Computed values

r²SCAN+rVV10 gives a surface Al atom (bonded to 3 N, and to Cl of the adsorbate; 1.8 Å below the adsorbate-free surface's top heavy atom; one of 2 alike) beside intact adsorbed SiH2Cl2 on AlN(0001) with 0.75 F per top-layer Al atom (adsorbate coverage of 1.00 per nm²) (remark: the slab has an unscreened polarization field; at best metastable, as a reacted form is lower; a bond of the surface opens) a minimum Al–N bond length of 1.85 Å, a d$_{max}$(Al–N) of 1.87 Å and a d(Al–Cl_ads) of 2.36 Å.